Compound; Symmetry; Functional; net magnetization [Bohr magnetons per atom]
Al₃Pd₂NiHf₃; P6̄2m, no. 189; r²SCAN; 0.00
MnPt₂Si; I4/mmm, no. 139; r²SCAN; 0.00
CsTaSe3; Pna21; r²SCAN+rVV10; 0.00
NiFe₃Zr₂; R3̄m, no. 166; r²SCAN; 0.00